DFT results

formula & case & theory & remark & result \\
\hline
bare (100) face of TiN & reaction [C5H7O2]* + Ru(chd)(CO)3 → [C5H7O2]Ru(chd)(CO)2* + CO (Ru(chd)(CO)3 = tricarbonyl(1,3-cyclohexadiene)ruthenium) at a full inhibitor layer of acetylacetone (enol) (bound by Hacac → C5H7O2* + ½ H2; 3.4 per nm²), less one molecule per cell,, A = 1.78 nm² per cell & optB88-vdW//r²SCAN+rVV10 & not checked against measurements; from a constrained structure, not a true saddle; its electronic state is in doubt & transition-state energy relative to the adsorbed state 2.42 eV \\
Si–N bond-breaking step in wet etching of silicon nitride by aqueous F⁻ (SiH-NH at one corner of a Si₄(NH)₆ cage cluster, H at the others) & microsolvated by 3 extra waters, 1 mol/L etchant, associative route & ωB97M-V/SMD//B3LYP-D4 & this method missed its lab check & ΔE_elec of the reactant complex vs. separated reactants -41.2 kJ mol⁻¹; relative electronic energy of TS1 (Si–F bond forming, separated reactants = 0) -25.2 kJ mol⁻¹; electronic energy of adduct IM1 with respect to the separated reactants -47.4 kJ mol⁻¹; ΔE(TS2, H transfer) relative to separated reactants -15.7 kJ mol⁻¹; electronic energy ΔE of intermediate 2 (adduct) referenced to the free reactants -36.9 kJ mol⁻¹; electronic energy of the third transition state (Si–N bond breaking) with respect to the separated reactants -33.9 kJ mol⁻¹ \\
N dangling bond (backed by two Si) near the interface of Si₄O₅N₂ on Si(001) & z = 3.7 Å into amorphous Si₄O₅N₂, with z = 0 at interface 2 & HISS & one site in one model; the same calculation in HSE06 missed its lab check & 0/-1 CTL with respect to the VBM of Si 0.26 eV \\
perovskite CaTiO₃ supercell of 8 formula units with 1 Ti replaced by Y and another 1 by Ta & lowest-energy config. found, stress = 0, SG P1, pseudocubic a ≤ b ≤ c & r²SCAN+rVV10 & not checked against measurements & lattice constant a 3.860 Å; b 3.860 Å; c 3.890 Å; V/Z 57.95 Å^3; ⟨B–X–B⟩ angle (B = octahedral cation, X = bridging anion) 150.7 degrees; largest cell-angle deviation Δθ_max from 90° 1.4 degrees \\
gas-phase reaction ZnMe(NiPr2) → ZnMe(NHiPr) + propene & - & transition-state theory on PBE0-D3(BJ) & not checked against measurements & log10 of the high-pressure-limit unimolecular rate constant k∞ in s⁻¹ at 200 °C -14.8; log10 of the high-pressure-limit unimolecular rate constant k∞ in s⁻¹ at 300 °C -9.9; log10 of the high-pressure-limit unimolecular rate constant k∞ in s⁻¹ at 400 °C -6.4 \\
Cu on Ta's site in amorphous TaC & mean over sites & PBEsol on r²SCAN geometries & not checked against measurements; a learned potential made the glass; some hops differ from the host atom's; only 1 site gave a value; sites were chosen for an easy hop of the host's atom & E_bind to an adjacent Ta vacancy (> 0 for attraction) 0.14 eV \\
SiH₃* on Si-terminated CoSi₂(111) precovered by CH₂CHCH₂* at 6.3 nm⁻² & in-plane cell area 1.12 nm² & rev-vdW-DF2 & the surface itself rearranges; the layer rearranges into a higher form than its reference, and a lower one may exist; the search may have missed a lower arrangement of the layer & shortest bond from adsorbate Si to surface Si 2.36 Å; length of the longest Si-H bond within the adsorbed species 1.49 Å \\
gaseous TaHF⁻ & triplet, anion of: fluorohydridotantalum & ωB97M-V//ωB97X-D3(BJ) & the singlet is spin-contaminated, so the true gap is probably about twice this & S–T gap E_singlet − E_triplet (without ZPVE) 0.33 eV \\